1. fluorine incorporated in place of oxygen in an amorphous oxide of In, Ga and Zn in the atomic ratio 1:2:1, site: O, original coordination: 2 Ga (1.85, 1.86 Å) + 1 In (2.22 Å), Fermi level: CBM, reference states: ½F2 and ½O2: HSE06 (relaxed in HSE06) (remark: a learned potential made the glass; not checked against measurements; one site in one model) defect formation energy E^f[X^q] for q = +1 -0.72 eV, defect formation energy E^f[X^q] for q = -1 0.33 eV
2. N on O's site in amorphous InGaZnO4 (cooled at 3 K/ps), mean over sites, Fermi level at the conduction band minimum, against ½N2 and ½O2: hybrid DFT (HSE06) (remark: a learned potential made the glass; not checked against measurements, and a related check on crystals missed) defect formation energy E^f[X^q] for q = +1 5.62 eV, defect formation energy E^f[X^q] for q = -1 3.73 eV
3. CH3CH2C(O)CHCHCHCH on Mo(110): r²SCAN+rVV10//rev-vdW-DF2 (remark: the same calculation in rev-vdW-DF2 missed its lab check) E_form (ref. CH4(g), H2O(g), H2(g)) 4.34 eV
4. CCHCHCHCHC on Ru(0001): RPBE//rev-vdW-DF2 (remark: the same calculation in rev-vdW-DF2 missed its lab check) ΔE_f [CH4(g)/H2(g) reference] 7.15 eV
5. Ti(HBr)(NH2)Br3 adsorbed on N/Ti-terminated TiN(100): optB88-vdW//rev-vdW-DF2 (remark: the same calculation in rev-vdW-DF2 missed its lab check; a bond is so stretched that an adsorbate may be little more than its pieces; some starts fell apart, so it may be short-lived) ΔE_form (ref. Ti(s), HBr(g), NH3(g), H2(g)) -8.70 eV
6. adsorbed Al(CH3CH(CH2)CH3)(CH3) on the Al-terminated (110) facet of Al3Ta: optB88-vdW//rev-vdW-DF2 (remark: the same calculation in rev-vdW-DF2 missed its lab check) E_form (ref. Al(s), CH4(g), H2(g)) 2.34 eV
7. BN(C(CH3)(NCH(CH3)2))(CH(CH3)2)(ads) on Co(0001): r²SCAN+rVV10//rev-vdW-DF2 (remark: the same calculation in rev-vdW-DF2 missed its lab check) ΔE_form (ref. BH3(g), NH3(g), CH4(g), H2(g)) 4.53 eV
8. NiCp adsorbed on Al/Ni-terminated NiAl(110) precovered with 3.2 I per nm², slab cell with a surface area of 0.94 nm²: optB88-vdW//rev-vdW-DF2 (remark: the same calculation in rev-vdW-DF2 missed its lab check on clean surfaces) E_form (ref. Ni(s), CH4(g), H2(g)) 4.73 eV, ΔΔE_ads vs. clean surface (positive = weaker binding) -0.20 eV
9. vacant W site in amorphous W4N, average over sites: RPBE on r²SCAN geometries (remark: not checked against measurements; a learned potential made the glass; sites were chosen for an easy hop of the host's atom) E_f (vs. bulk W) 2.27 eV
10. ring-C6 adsorbed on Al/Ir-terminated IrAl(110), ring-C6: a ring of bare carbon atoms: r²SCAN+rVV10//rev-vdW-DF2 (remark: the same calculation in rev-vdW-DF2 missed its lab check) ΔE_f [CH4(g)/H2(g) reference] 13.56 eV
11. cyclo-CCH(O)CH2CH2CCHCH2CH2 adsorbed on Rh(211): optB88-vdW//rev-vdW-DF2 (remark: the same calculation in rev-vdW-DF2 missed its lab check) E_form (ref. H2O(g), CH4(g), H2(g)) 6.93 eV
12. nitrogen incorporated in place of oxygen in an amorphous oxide of In, Ga and Zn in the atomic ratio 4:2:3, threefold O site in the pristine host with Ga at 1.85 Å and In at 2.09 and 2.14 Å, E_F = E_C, ½N2 and ½O2 as references: hybrid DFT (HSE06) (remark: a learned potential made the glass; not checked against measurements, and a related check on crystals missed; one site in one model; includes a lasting rearrangement of the glass) defect formation energy E^f[X^q] for q = -1 4.24 eV
13. vacant O site near the junction of Al2O3 with the (001) surface of Si, 1.4 Å into the amorphous Al2O3 from interface 1, the upper (001) face of Si against Al2O3, at a site bonded to 2 Al + 1 Si, Fermi level at the VBM of Si, against O2 molecules: HISS (remark: one site in one model; a nearby site is lower; a lower state of another sort isn't counted; not checked against measurements) E^f (q = 0) 5.89 eV
14. CH3CCH3 on the Si-terminated (111) surface of C54-phase TiSi2: RPBE//rev-vdW-DF2 (remark: the same calculation in rev-vdW-DF2 missed its lab check) ΔE_f [CH4(g)/H2(g) reference] 3.32 eV
15. C_i near the SiO2/4H-SiC interface on the polar c-plane faces, 4.2 Å into the 4H-SiC from interface 1, the Si face, (0001), of 4H-SiC against SiO2, bonded to 1 C + 2 Si at charge +2, bonded to 1 C + 3 Si at charge -2, Fermi level at the VBM of 4H-SiC, against graphite: HISS (remark: one site in one model; a lower state of another sort isn't counted; not checked against measurements) E^f (q = +1) 4.29 eV, E^f (q = 0) 5.98 eV
16. adsorbed atomic C on Al-terminated RuAl(100): r²SCAN+rVV10//rev-vdW-DF2 (remark: the same calculation in rev-vdW-DF2 missed its lab check) ΔE_f [CH4(g)/H2(g) reference] 2.88 eV
17. BHOCH(CH2N(CH3)2)(CH3) adsorbed on Ni(111): rev-vdW-DF2 (remark: this method missed its lab check) formation energy against BH3(g), H2O(g), CH4(g), NH3(g) and H2(g) 1.02 eV
18. ZrCp2 adsorbed on Si-terminated ZrSi2(021) (axes c < a < b): RPBE//rev-vdW-DF2 (remark: the same calculation in rev-vdW-DF2 missed its lab check) E_form (ref. Zr(s), CH4(g), H2(g)) 10.69 eV
19. substitutional N on the O site in amorphous In-Zn-O (In:Zn = 5:1), at an O site originally bonded to Zn at 2.04 Å, In at 2.27 Å, In at 2.32 Å, In at 2.43 Å, In at 2.53 Å, Fermi level at the conduction band minimum, against ½N2 and ½O2: DFT (r2SCAN) (remark: a learned potential made the glass; not checked against measurements, and a related check on crystals missed; a single hole may be bound too weakly; one site in one model) defect formation energy E^f[X^q] for q = 0 4.46 eV
20. W(cyclo[CCHCHCHCH]) adsorbed on W(110): rev-vdW-DF2 (remark: this method missed its lab check) E_form (ref. W(s), CH4(g), H2(g)) 5.21 eV
21. interstitial O in amorphous Ga-Zn oxide (Ga:Zn = 1:1), at a site where it rests at charge 0 as a peroxide ion, with O bonded to Zn at 1.96 Å, Zn at 1.98 Å, and O bonded to Ga at 1.91 Å, Zn at 2.17 Å, Fermi level at the conduction band minimum, against ½O2: hybrid DFT (HSE06) (remark: a learned potential made the glass; not checked against measurements, and a related check on crystals missed; one site in one model) defect formation energy E^f[X^q] for q = 0 0.94 eV, defect formation energy E^f[X^q] for q = -2 -1.67 eV
22. fluorine incorporated in place of oxygen in an amorphous oxide of In, Ga and Zn in the atomic ratio 1:3:6, O site originally coordinated by Ga (1.83 Å) and three Zn (1.94, 1.94, 2.40 Å), E_F at the CBM, referenced to ½F2 and ½O2: hybrid DFT (HSE06) (remark: a learned potential made the glass; not checked against measurements; one site in one model) defect formation energy E^f[X^q] for q = +1 -0.49 eV, defect formation energy E^f[X^q] for q = -1 0.78 eV
23. nitrogen incorporated in place of oxygen in an amorphous oxide of In, Ga and Zn in the atomic ratio 2:3:1, site: O, original coordination: 2 Ga (1.85, 2.02 Å) + 1 In (2.09 Å), Fermi level: CBM, reference states: ½N2 and ½O2: hybrid DFT (HSE06) (remark: a learned potential made the glass; not checked against measurements, and a related check on crystals missed; one site in one model; includes a lasting rearrangement of the glass) defect formation energy E^f[X^q] for q = -1 3.84 eV
24. fluorine incorporated in place of oxygen in an amorphous oxide of In, Ga and Zn in the atomic ratio 5:1:6, Fermi level at E_c, reference states 1/2 F2 and 1/2 O2, first shell of the O site before defect formation: In 2.03 Å, Zn 2.05 Å, In 2.09 Å, Zn 2.44 Å: HSE06 (relaxed in HSE06) (remark: a learned potential made the glass; not checked against measurements; one site in one model; in a larger cell the conduction band may take its electrons) defect formation energy E^f[X^q] for q = -1 0.36 eV